Calculated properties

GFN1-xTB (tight binding) gives trigonal AlB₃N₂P₂ in #156 (at 0.5 GPa) a density of states within about 0.2 eV of the Fermi level of 0.110 states/eV per atom.
BLYP predicts that orthorhombic CoCu₃ in #65 (+3% uniaxial strain along [100], other dimensions held) has a density of states within about 0.2 eV of the Fermi level of 0.686 states/eV per atom, a mean Fermi velocity of 3.447 10⁵ m/s, a spin polarisation near the Fermi level of -52.15 % and a largest spin moment on one atom of 1.370 μB.
r2SCAN+rVV10 gives tetragonal ordered Mg₀.₅Cd₀.₅O in #99 (on the lattice of MgGeO2) a density of states within about 0.2 eV of the Fermi level of 0.221 states/eV per atom and a mean Fermi velocity of 3.500 10⁵ m/s.
PBEsol gives ScNbSn4 in F222 a density of states within about 0.2 eV of the Fermi level of 0.411 states/eV per atom.
r²SCAN predicts that hexagonal AuCo₄In₃ in #187 (at 5 GPa) has a density of states within about 0.2 eV of the Fermi level of 0.871 states/eV per atom, a spin polarisation near the Fermi level of -65.79 % and a largest spin moment on one atom of 2.103 μB.
PBEsol predicts that Na2Zn3GeAs4 in C222 (remark: doubtful) has a density of states within about 0.2 eV of the Fermi level of 0.147 states/eV per atom.
LDA gives tetragonal NiCu₂Zn in #123 (+0.8% uniaxial strain along [110]) a density of states within about 0.2 eV of the Fermi level of 0.261 states/eV per atom, a mean Fermi velocity of 6.719 10⁵ m/s, an energy relative to the unstrained cell of 0.455 meV/atom and a uniaxial stress, positive in tension of 1.641 GPa.
LDA predicts that tetragonal InLiO in #123 (+4.5% biaxial strain in the (110) plane, other dimensions held) has a density of states within about 0.2 eV of the Fermi level of 0.179 states/eV per atom.
SCAN gives monoclinic SnSi₃CGe₃ in #6 (+3% biaxial strain in the (001) plane, other dimensions held) a density of states within about 0.2 eV of the Fermi level of 0.113 states/eV per atom.
r²SCAN gives hexagonal CsTaTe₃ in #194 a density of states within about 0.2 eV of the Fermi level of 0.342 states/eV per atom.
LAK predicts that trigonal VMo₂S₃Se₃ in #156 (on the lattice of NbMo2S3Se3) has a density of states within about 0.2 eV of the Fermi level of 0.127 states/eV per atom, a spin polarisation near the Fermi level of -52.63 % and a largest spin moment on one atom of 1.003 μB.
r²SCAN gives monoclinic Ta₂NbCN₂ in #6 a density of states within about 0.2 eV of the Fermi level of 0.208 states/eV per atom.
PBEsol predicts that hexagonal ordered TaAs₀.₅P₀.₅ in #187 (+2% uniaxial strain along [11-20]) has a density of states within about 0.2 eV of the Fermi level of 0.161 states/eV per atom, an energy relative to the unstrained cell of 4.154 meV/atom and a uniaxial stress, positive in tension of 4.001 GPa.
PBE gives AgAl3 in P4/mmm (-3% biaxial strain in the (001) plane, other dimensions held) (remark: doubtful) a density of states within about 0.2 eV of the Fermi level of 0.340 states/eV per atom and a mean Fermi velocity of 9.868 10⁵ m/s.
PBEsol+SOC gives rocksalt yttrium monoselenide a density of states within about 0.2 eV of the Fermi level of 0.508 states/eV per atom and a mean Fermi velocity of 8.334 10⁵ m/s.
PBEsol predicts that trigonal Ti₄V₂CN in #164 (on the lattice of Ti4Al2CN) has a density of states within about 0.2 eV of the Fermi level of 1.220 states/eV per atom.